First-principles data

[r2SCAN] Pb3GeSn2 in P3m1, trigonal, at 6 GPa: N(E) within ~0.2 eV of EF = 0.148 states/eV per atom
[rev-vdW-DF2] TiSe in P63/mmc, hexagonal, +2.4% biaxial strain in the (0001) plane, other dimensions held: N(E) within ~0.2 eV of EF = 0.747 states/eV per atom, strain energy = 13.40 meV atom⁻¹, mean in-plane stress σ∥ (positive = tensile) = 5.080 GPa
[r2SCAN] TaNbCN in Pmm2, orthorhombic, +3% uniaxial strain along [010], other dimensions held: N(E) within ~0.2 eV of EF = 0.548 states/eV per atom, mean carrier speed at the Fermi energy = 3.621 10⁵ m/s, strain energy = 16.67 meV atom⁻¹, uniaxial stress (+ tensile, − compressive) = 15.51 GPa
[optB88-vdW] V6FeNi in Pm-3: N(E) within ~0.2 eV of EF = 0.869 states/eV per atom